First-principles data

gas-phase reaction In(OEt)3 + HF → InF(OEt)2 + EtOH
functional: PBE0-D3(BJ)
remark: not checked against measurements
enthalpy of reaction at 298 K: -29.5 kJ mol⁻¹
ΔS of reaction at T = 298 K and p = 1 bar: 28 J/(mol K)

exchange reaction MoOCl4(g) + AlH3(g) → MoH(O)Cl3(g) + AlH2Cl(g)
functional: r2SCAN-D4//ωB97X-D3(BJ)
remark: not checked against measurements
ΔH_rxn at 298 K: -98.9 kJ mol⁻¹

the gas-phase protolysis AlF3 + HCl → AlClF2 + HF
functional: PBE0-D3(BJ)//ωB97X-D3(BJ)
ΔH_rxn at 298 K: 18.9 kJ mol⁻¹

gas-phase protolysis Ir(acac)(CO)2 + CH3OH → Ir(CH3O)(CO)2 + Hacac, Hacac: acetylacetone (enol), acac: acetylacetonate
functional: r2SCAN-D4//ωB97X-D3(BJ)
remark: the same calculation in ωB97M-V missed its lab check on transition metals' reaction enthalpies
ΔH_rxn at 298 K: 131.8 kJ mol⁻¹

gas-phase reaction PdCp(allyl) + H2O → PdCp(OH) + propene
functional: CCSD(T)//PBE0-D3(BJ)
remark: not checked against measurements; a ground state's spin is unsure
enthalpy of reaction at 298 K: 181.9 kJ mol⁻¹

the gas-phase ligand exchange Rh(acac)3 + BH3 → RhH(acac)2 + BH2OC(CH3)(CHC(CH3)(O)), acac: acetylacetonate
functional: r2SCAN-D4//ωB97X-D3(BJ)
remark: not checked against measurements
ΔH_rxn at 298 K: -97.7 kJ mol⁻¹

the gas-phase reaction ZnH(SH) → Zn + H2S
functional: PBE0-D3(BJ)
remark: not checked against measurements
enthalpy of reaction at 298 K: 77.4 kJ mol⁻¹
ΔS of reaction at T = 298 K and p = 1 bar: 98 J/(mol K)

the gas-phase reaction BF3 → BF2 + F
functional: PBE0-D3(BJ)
remark: not checked against measurements
enthalpy of reaction at 298 K: 691.0 kJ mol⁻¹
molar reaction entropy at 298 K, 1 bar: 151 J/(mol K)

gas-phase reaction Ge(NEtMe)4 → Ge(NHMe)(NEtMe)3 + C2H4
functional: ωB97M(2)//PBE0-D3(BJ)
remark: not checked against measurements
enthalpy of reaction at 298 K: 85.3 kJ mol⁻¹

the gas-phase silylation HfI4 + SiH4 → Hf(SiH3)I3 + HI
functional: ωB97M-V//ωB97X-D3(BJ)
remark: not checked against measurements
ΔH_rxn at 298 K: 186.6 kJ mol⁻¹
reaction Gibbs free energy (T = 100 °C, p = 1 bar): 175.3 kJ mol⁻¹
reaction Gibbs free energy (T = 200 °C, p = 1 bar): 172.1 kJ mol⁻¹
reaction Gibbs free energy (T = 300 °C, p = 1 bar): 168.6 kJ mol⁻¹
reaction Gibbs free energy (T = 400 °C, p = 1 bar): 165.0 kJ mol⁻¹

the gas-phase reaction Ga(OMe)3 + H2O → Ga(OH)(OMe)2 + MeOH
functional: CCSD(T)//PBE0-D3(BJ)
remark: not checked against measurements
enthalpy of reaction at 298 K: -1.4 kJ mol⁻¹

gas-phase reaction SiH3(NEtMe) → SiH2 + HNEtMe
functional: ωB97M-V//PBE0-D3(BJ)
remark: not checked against measurements
enthalpy of reaction at 298 K: 266.1 kJ mol⁻¹
ΔG (298 K, 1 bar): 220 kJ mol⁻¹
ΔG (500 K, 1 bar): 188 kJ mol⁻¹
ΔG (700 K, 1 bar): 156 kJ mol⁻¹

gas-phase reaction Al(acac)Cl2 → Al(CH3C(O)CHC(CH2)O)Cl + HCl, acac: acetylacetonate
functional: r2SCAN+rVV10//PBE0-D3(BJ)
remark: not checked against measurements
enthalpy of reaction at 298 K: 309.8 kJ mol⁻¹

gas-phase reaction Ti(NEtMe)4 + H2 → TiH(NEtMe)3 + HNEtMe
functional: PBE0-D3(BJ)
remark: not checked against measurements
enthalpy of reaction at 298 K: 83.6 kJ mol⁻¹
ΔS of reaction at T = 298 K and p = 1 bar: 53 J/(mol K)

gas-phase reaction TiH(NEtMe)3 → Ti(NEtMe)2 + HNEtMe
functional: PBE0-D3(BJ)
remark: not checked against measurements
enthalpy of reaction at 298 K: 224.9 kJ mol⁻¹
ΔS of reaction at T = 298 K and p = 1 bar: 208 J/(mol K)

gas-phase reaction SiH2(NEt2)2 + H2O → SiH(NEt2)2(OH) + H2
functional: r2SCAN-D4//PBE0-D3(BJ)
enthalpy of reaction at 298 K: -107.6 kJ mol⁻¹